{"formula": "Zr3RhIrIn3", "sg": "P-6, #174", "xc": "r²SCAN", "Vzz at the Zr nucleus [×10²¹ V/m²]": 9.16, "Zr-site field-gradient asymmetry parameter": 0.21, "absolute value of eQV_zz/h at the zirconium nucleus [MHz]": 39.0, "maximum zirconium nuclear quadrupole resonance (NQR) frequency [MHz]": 11.6, "Vzz at the Rh nucleus [×10²¹ V/m²]": 11.2, "Rh-site field-gradient asymmetry parameter": 0.00}
{"formula": "MgZrIr2", "sg": "Fm-3m, #225", "xc": "r²SCAN", "ε′(633 nm)": -7.9, "imaginary part of the dielectric constant at a wavelength of 633 nm": 12}